Simulation summary

compound, symmetry, method, ΔEf [eV per atom]
V₂Os, "P-3m1, trigonal", r²SCAN, -0.43
TiNiAl₂, "P4/mmm, tetragonal", LDA, -0.59
LiAlS2, I-42d, LDA, -1.38
Nb2WC2, R3m, GGA-PBEsol, -0.45